{"formula": "L12 NbRh₃", "xc": "HSE12", "calculated VBM–CBM gap [eV]": 0.0}
{"formula": "Pb₂STe", "sg": "No. 31", "xc": "HSE06", "calculated VBM–CBM gap [eV]": 0.8}
{"formula": "Sr₂InO₄", "sg": "No. 139", "xc": "HSE06", "calculated VBM–CBM gap [eV]": 0.0}
{"formula": "B₅P₂AsBi₂", "sg": "No. 5", "xc": "DD-RSH-CAM+SOC", "calculated VBM–CBM gap [eV]": 1.3}
{"formula": "Cs₃ClBr₂", "sg": "No. 71", "xc": "HSE12", "calculated VBM–CBM gap [eV]": 5.9}
{"formula": "Ga₂InAsSb₂", "sg": "No. 44", "xc": "vdW-DF-C09", "calculated VBM–CBM gap [eV]": 0.0}
{"formula": "Ag₂CdGeS₂Se₂", "sg": "No. 42", "xc": "HSE06", "calculated VBM–CBM gap [eV]": 1.2}
{"formula": "NaTaF6", "sg": "Fm-3m", "xc": "N12-SX", "calculated VBM–CBM gap [eV]": 8.8}
{"formula": "RbAgAu2Se2", "sg": "C2/m", "xc": "HSE06", "calculated VBM–CBM gap [eV]": 2.1}
{"formula": "BaSi₂", "sg": "No. 212", "case": "+0.5% uniaxial deformation along [001]", "xc": "r2SCAN", "calculated VBM–CBM gap [eV]": 0.2, "experimental value": "unstrained BaSi2 (Pnma): band gap = 1.3 eV"}
{"formula": "Ti₅Ni₃", "sg": "No. 123", "xc": "HSEsol+SOC", "calculated VBM–CBM gap [eV]": 0.0}
{"formula": "Cr₂In", "sg": "No. 139", "xc": "r2SCAN+rVV10", "calculated VBM–CBM gap [eV]": 0.0}